Computed values

K1 S1 Se1 Tl1 (Ima2, orthorhombic), +2.25% axial strain in the [010] direction by DFT (LDA) → calculated smallest valence-to-conduction band gap at the same k-point 1.147 eV
B3N2As (R32) by hybrid DFT (HSE06) → calculated smallest valence-to-conduction band gap at the same k-point 2.502 eV
Cd1 O2 Rb2 (I4/mmm, tetragonal) by M11 → calculated smallest valence-to-conduction band gap at the same k-point 7.785 eV
bct Si (I4/mmm) by r2SCAN+rVV10 → calculated smallest valence-to-conduction band gap at the same k-point 0.536 eV [lab value: Si (Fd-3m): smallest direct gap = 3.4 eV (298 K, at Γ)]